First-principles data

Crystal, Symmetry, Case, Method, Mean outward shift of the defect site's first shell of neighbours [Å], Largest shift of a host atom [Å]
LaPd₂Al₃, P6/mmm, "neutral Pd antisite on the Al site, 36-atom simulation cell", r²SCAN, 0.021, 0.129
TaNi₁₄Zn, P4/mmm, "neutral Ta antisite on the Ni site (site 2 of 5), 32-atom simulation cell", PBEsol, 0.040, 0.044
MgRuNiAl, F4̄3m, "neutral Al antisite on the Ni site, 32-atom simulation cell", r²SCAN, 0.099, 0.103
SnSi₅CGe₅, Cm, "neutral Ge antisite on the Si site (site 5 of 5), 36-atom simulation cell", r²SCAN, 0.059, 0.059
Y₂Rh₃GaGe₄, P4̄m2, "neutral Ga antisite on the Rh site (4-fold site), 30-atom simulation cell", r²SCAN, 0.059, 0.144
La₂Cu₃Ga, Fmmm, "neutral La antisite on the Ga site, 36-atom simulation cell", r²SCAN, 0.245, 0.278
BaPdP, P6̄m2, "neutral Ba-site vacancy, 24-atom simulation cell", r²SCAN, -0.004, 0.119
Cd₄Zn₂S₃Se₃, Cm, "neutral S-site vacancy (next to 1 Cd and 3 Zn), 36-atom simulation cell", r²SCAN, 0.009, 0.859
ZrNi₄Ga, F4̄3m, "neutral Ga antisite on the Zr site, 24-atom simulation cell", r²SCAN, -0.044, 0.290
SrLa₂Ag, P4mm, "neutral Sr-site vacancy, 32-atom simulation cell", r²SCAN, -0.072, 0.708
MnB₂, P6/mmm, "neutral Mn-site vacancy, 24-atom simulation cell", PBEsol, -0.037, 0.045
RuOsSe4, P2/m, "neutral Ru vacancy, 24-atom cell", r²SCAN, 0.029, 0.080